DFT results

monoclinic H4MgZnO4 (C2/m, no. 12) was studied in SevenNet-l3i5+D3(BJ) (machine-learned potential), where its bulk modulus equals 60 GPa.
trigonal CuCoNiAl3 (P3m1, no. 156) was studied in PET-OMat-S (machine-learned potential), where its bulk modulus equals 149 GPa.
Within GGA-PBEsol, indium(III) antimonide-I is found to have a bulk modulus of 42 GPa. In experiments on it, the bulk modulus is 47 GPa (zincblende).
hexagonal GaY5N6 (P-6m2, no. 187) was studied in PET-OMat-S (machine-learned potential), where its bulk modulus equals 127 GPa.